First-principles data

diamond cubic silicon in Fd-3m, interstitial Hf atom (Hf<sub>i</sub>), charge +2, spin 1, about C3v symmetry, nucleus: Si with 4 Si at 2.35 to 2.36 Å, 5.96 Å from the atom with the most spin, mean of 3 alike
functional: r2SCAN on HSE06 geometries
remark: the ground state is unsure
integrated spin magnetization in the atom's Voronoi volume: 0.007 electrons

α-quartz silicon dioxide, O monovacancy (V<sub>O</sub>), charge +1, spin 1/2, about C1 symmetry, nucleus: Si with 3 O at 1.62 Å, with the most spin
functional: HSE
remark: this charge is never the stable one
integrated spin magnetization in the atom's Voronoi volume: 0.725 electrons
s-projected spin magnetization within the atom's PAW sphere: 0.127 electrons
p-orbital spin population in the atom's PAW sphere: 0.163 electrons
d contribution to the site's PAW-sphere spin magnetisation: 0.020 electrons